[GGA-PBEsol] CuNi₂O₄ (Fd-3m), +1.6% biaxial strain in the (001) plane (remark: doubtful): density of states within about 0.4 eV of the Fermi energy = 0.557 states/eV per atom, degree of spin polarisation around EF = 34.36 %, average in-plane normal stress (+ tensile, − compressive) = 2.226 GPa
[r²SCAN] Ag₂CoO₄Sn (C2/m), no spin: density of states within about 0.4 eV of the Fermi energy = 0.268 states/eV per atom